Simulation summary

PBEsol predicts that Cd substituting for Zn (site 1 of 4) in orthorhombic Zn₆SeTe₅ [Pmm2] (1 in 12) has a ΔE_sub of 0.1 eV.